Simulation summary

C$_{36}$H$_{24}$N$_{6}$O$_{8}$S$_{4}$Zn$_{2}$ (P-1)
functional: r2SCAN+rVV10
⟨q$_{Bader}$⟩(N): -1.31 e
⟨q$_{Bader}$⟩(H): 0.08 e
⟨q$_{Bader}$⟩(Zn): 1.38 e
⟨q$_{Bader}$⟩(C): 0.36 e
⟨q$_{Bader}$⟩(O): -1.26 e
⟨q$_{Bader}$⟩(S): 0.10 e

LiPbP$_{3}$O$_{9}$ (P-1)
functional: r²SCAN
⟨q$_{Bader}$⟩(Li): 0.92 e
⟨q$_{Bader}$⟩(Pb): 1.59 e
⟨q$_{Bader}$⟩(P): 3.87 e
⟨q$_{Bader}$⟩(O): -1.57 e

CsKSnF$_{6}$ (P312)
functional: r²SCAN
⟨q$_{Bader}$⟩(Cs): 0.95 e
⟨q$_{Bader}$⟩(K): 0.91 e
⟨q$_{Bader}$⟩(Sn): 2.82 e
⟨q$_{Bader}$⟩(F): -0.78 e

Mg$_{4}$PdIn (I4/mcm)
functional: r²SCAN
⟨q$_{Bader}$⟩(Mg): 1.27 e
⟨q$_{Bader}$⟩(Pd): -3.21 e
⟨q$_{Bader}$⟩(In): -1.87 e

BaRh$_{2}$BiSb (P2$_{1}$/m)
functional: r²SCAN
⟨q$_{Bader}$⟩(Ba): 1.27 e
⟨q$_{Bader}$⟩(Rh): -0.68 e
⟨q$_{Bader}$⟩(Bi): 0.06 e
⟨q$_{Bader}$⟩(Sb): 0.04 e

BaP$_{8}$ (P-1)
functional: r²SCAN
⟨q$_{Bader}$⟩(Ba): 1.44 e
⟨q$_{Bader}$⟩(P): -0.18 e

C$_{7}$H$_{10}$CuN$_{2}$O$_{6}$ (P-1)
functional: r2SCAN+rVV10
⟨q$_{Bader}$⟩(N): -1.13 e
⟨q$_{Bader}$⟩(H): 0.33 e
⟨q$_{Bader}$⟩(Cu): 1.16 e
⟨q$_{Bader}$⟩(C): 0.73 e
⟨q$_{Bader}$⟩(O): -1.21 e

Ba$_{2}$Pt (P4$_{2}$/mnm)
functional: r²SCAN
⟨q$_{Bader}$⟩(Ba): 0.94 e
⟨q$_{Bader}$⟩(Pt): -1.88 e

KNiIrBr$_{6}$ (P312)
functional: r2SCAN+U+rVV10
⟨q$_{Bader}$⟩(K): 0.86 e
⟨q$_{Bader}$⟩(Ni): 1.01 e
⟨q$_{Bader}$⟩(Ir): 0.72 e
⟨q$_{Bader}$⟩(Br): -0.43 e

trigonal BaCaIn₂Sn₂ (P-3m1, #164)
functional: r²SCAN
⟨q$_{Bader}$⟩(Ba): 1.22 e
⟨q$_{Bader}$⟩(Ca): 1.40 e
⟨q$_{Bader}$⟩(In): -0.37 e
⟨q$_{Bader}$⟩(Sn): -0.93 e

LuPtP (P-6m2)
functional: r²SCAN
⟨q$_{Bader}$⟩(Lu): 1.85 e
⟨q$_{Bader}$⟩(Pt): -1.18 e
⟨q$_{Bader}$⟩(P): -0.67 e

NaTl$_{2}$ScI$_{6}$ (R3)
functional: r2SCAN+rVV10
⟨q$_{Bader}$⟩(Na): 0.86 e
⟨q$_{Bader}$⟩(Tl): 0.64 e
⟨q$_{Bader}$⟩(Sc): 1.81 e
⟨q$_{Bader}$⟩(I): -0.66 e

Fe$_{2}$Sc$_{3}$B$_{2}$N$_{3}$ (I4/mmm)
functional: r²SCAN
⟨q$_{Bader}$⟩(Fe): 0.08 e
⟨q$_{Bader}$⟩(Sc): 1.85 e
⟨q$_{Bader}$⟩(B): 0.20 e
⟨q$_{Bader}$⟩(N): -2.04 e

Gd$_{4}$Al$_{4}$O$_{11}$ (P1)
functional: r²SCAN
⟨q$_{Bader}$⟩(Gd): 2.07 e
⟨q$_{Bader}$⟩(Al): 2.33 e
⟨q$_{Bader}$⟩(O): -1.60 e

orthorhombic YMnO$_{3}$
functional: r2SCAN+U
⟨q$_{Bader}$⟩(Y): 2.24 e
⟨q$_{Bader}$⟩(Mn): 1.79 e
⟨q$_{Bader}$⟩(O): -1.35 e

BaSrCoWO$_{6}$ (R3m)
functional: r2SCAN+U
⟨q$_{Bader}$⟩(Ba): 1.60 e
⟨q$_{Bader}$⟩(Sr): 1.66 e
⟨q$_{Bader}$⟩(Co): 1.45 e
⟨q$_{Bader}$⟩(W): 3.15 e
⟨q$_{Bader}$⟩(O): -1.31 e

LaNiNpO$_{6}$ (P-31c)
functional: r2SCAN+U
⟨q$_{Bader}$⟩(La): 2.29 e
⟨q$_{Bader}$⟩(Ni): 1.35 e
⟨q$_{Bader}$⟩(Np): 2.93 e
⟨q$_{Bader}$⟩(O): -1.09 e

LaRh$_{2}$Zn$_{2}$ (I4/mmm)
functional: r²SCAN
⟨q$_{Bader}$⟩(La): 1.60 e
⟨q$_{Bader}$⟩(Rh): -0.82 e
⟨q$_{Bader}$⟩(Zn): 0.02 e

ilmenite MgSnO$_{3}$
functional: r²SCAN
⟨q$_{Bader}$⟩(Mg): 1.76 e
⟨q$_{Bader}$⟩(Sn): 2.53 e
⟨q$_{Bader}$⟩(O): -1.43 e

Cs2Tl3Sb (C2/c)
functional: r²SCAN
⟨q$_{Bader}$⟩(Cs): 0.71 e
⟨q$_{Bader}$⟩(Tl): -0.20 e
⟨q$_{Bader}$⟩(Sb): -0.82 e

Mg3In4 (Cmmm)
functional: r²SCAN
⟨q$_{Bader}$⟩(Mg): 1.44 e
⟨q$_{Bader}$⟩(In): -1.08 e

Ti$_{6}$WZn$_{5}$ (Cmmm)
functional: r²SCAN
⟨q$_{Bader}$⟩(Ti): 1.16 e
⟨q$_{Bader}$⟩(W): -1.73 e
⟨q$_{Bader}$⟩(Zn): -1.05 e

Ba$_{2}$SrPt$_{7}$B$_{2}$ (R-3m)
functional: r²SCAN
⟨q$_{Bader}$⟩(Ba): 1.23 e
⟨q$_{Bader}$⟩(Sr): 1.42 e
⟨q$_{Bader}$⟩(Pt): -0.65 e
⟨q$_{Bader}$⟩(B): 0.33 e

CsPO$_{3}$ (Pnma)
functional: r²SCAN
⟨q$_{Bader}$⟩(Cs): 0.91 e
⟨q$_{Bader}$⟩(P): 3.85 e
⟨q$_{Bader}$⟩(O): -1.59 e

BaMg9Zn2 (I41/amd)
functional: r²SCAN
⟨q$_{Bader}$⟩(Ba): 1.08 e
⟨q$_{Bader}$⟩(Mg): 0.75 e
⟨q$_{Bader}$⟩(Zn): -3.90 e

CrMn$_{2}$Fe$_{4}$ (P1)
functional: r²SCAN
⟨q$_{Bader}$⟩(Cr): 0.37 e
⟨q$_{Bader}$⟩(Mn): 0.14 e
⟨q$_{Bader}$⟩(Fe): -0.16 e

ScNi3P2 (C2/m)
functional: r²SCAN
⟨q$_{Bader}$⟩(Sc): 1.65 e
⟨q$_{Bader}$⟩(Ni): -0.02 e
⟨q$_{Bader}$⟩(P): -0.79 e

argyrodite Ag$_{8}$SiSe$_{6}$ (Pmn2$_{1}$)
functional: r²SCAN
⟨q$_{Bader}$⟩(Ag): 0.31 e
⟨q$_{Bader}$⟩(Si): 2.21 e
⟨q$_{Bader}$⟩(Se): -0.78 e

BiC3N3H6S6 (P-1)
functional: r2SCAN+rVV10
⟨q$_{Bader}$⟩(Bi): 1.44 e
⟨q$_{Bader}$⟩(C): 0.20 e
⟨q$_{Bader}$⟩(N): -1.28 e
⟨q$_{Bader}$⟩(H): 0.46 e
⟨q$_{Bader}$⟩(S): -0.16 e

Cs2SrCaBi2 (P-4m2)
functional: r2SCAN+rVV10
⟨q$_{Bader}$⟩(Cs): 0.68 e
⟨q$_{Bader}$⟩(Sr): 1.32 e
⟨q$_{Bader}$⟩(Ca): 1.36 e
⟨q$_{Bader}$⟩(Bi): -2.02 e

stillwellite-type PrGeBO$_{5}$ (P3$_{1}$)
functional: r²SCAN
⟨q$_{Bader}$⟩(Pr): 2.34 e
⟨q$_{Bader}$⟩(Ge): 2.45 e
⟨q$_{Bader}$⟩(B): 2.44 e
⟨q$_{Bader}$⟩(O): -1.45 e

SrAu$_{2}$GaAl (P4/nmm)
functional: r²SCAN
⟨q$_{Bader}$⟩(Sr): 1.43 e
⟨q$_{Bader}$⟩(Au): -1.66 e
⟨q$_{Bader}$⟩(Ga): 0.33 e
⟨q$_{Bader}$⟩(Al): 1.57 e